Computed values

Compound & Space group & System & Theory & Remark & Result \\
\hline
BiNbO4 & Cmc21 & -1% uniaxial strain along [010] & LAK & doubtful: the result may have an error that comes from the set-up or the analysis & conduction-band effective mass 0.90 m_0 \\
La$_{2}$SbSe & R-3m & - & DFT-PBEsol & - & volume per atom 30.4 Å3/atom \\
BaLa5S8 & I-4 & - & BLYP & - & DOS within ~0.4 eV of E$_{F}$ 0.681 states/eV per atom \\
B$_{7}$Bi$_{3}$As$_{2}$Sb$_{2}$ & R3m & - & DFT-HSE06 & - & calculated smallest direct gap 0.869 eV \\
Cd$_{2}$Sn$_{2}$STe$_{3}$ & P4mm & lattice fixed to that of Pb$_{2}$Sn$_{2}$STe$_{3}$ & v2-sregTM & doubtful & imaginary refractive index (589 nm) 2.330 \\
Sn$_{4}$Si$_{9}$C & Cm & ε_[001] = -0.8%, uniaxial & GFN1-xTB (tight binding) & - & volume per atom 21.1 Å3/atom \\
Cr$_{2}$FePt$_{9}$ & P4/mmm & - & DFT-HSE06 & - & volume per atom 14.9 Å3/atom \\
PuPd3C & Pm-3m & - & DFT-PBEsol & - & volume per atom 15.5 Å3/atom \\
Mn$_{2}$C & Pnnm & up-up-down-down spin configuration & DFT (LDA) & doubtful & volume per atom 8.8 Å3/atom \\
Mo$_{2}$Ni & I4/mcm & lattice fixed to that of Nb$_{2}$Ni & DFT-PBEsol & - & DOS within ~0.2 eV of E$_{F}$ 1.137 states/eV per atom \\
CrZn$_{12}$ & Im-3 & - & SevenNet-l3i5 (machine-learned potential) & not the ground state & arithmetic mean of the Voigt and Reuss shear moduli 12.43 GPa; E$_{Hill}$ 35.10 GPa; C11 74.36 GPa; C12 62.43 GPa; C44 20.23 GPa; Poisson's ratio from the Hill-averaged bulk and shear moduli 0.412 \\
Li$_{6}$PO$_{5}$I & F-43m & under biaxial strain of +3% in the (001) plane & DFT-HSE06 & - & theoretical density 3.010 g/cm³; average distance from each atom to its closest neighbor 1.882 Å; minimum first-shell distance around I 2.993 Å; longest I–neighbour distance in the first coordination sphere 3.061 Å; out-of-plane strain ε$_{⊥}$ for the (001) orientation -1.878 % \\
CuNi$_{2}$Se$_{4}$ & C2/m & - & MACE-MPA-0 (machine-learned potential) & - & lowest zone-center optical phonon frequency (negative if imaginary) 69.03 cm⁻¹ \\
W2Mo3 & C2/m & - & MACE-MPA-0 (machine-learned potential) & - & ΔE$_{f}$ 0.00 eV per atom \\
C$_{2}$H$_{2}$BClF$_{3}$N & P-1 & at a pressure of 1.5 GPa & r2SCAN+D3(BJ) & doubtful & conduction-band effective mass 6.40 m_0 \\
SrPb$_{2}$Te$_{3}$ & P-3m1 & - & OFR2 & - & ΔE$_{f}$ -0.92 eV per atom \\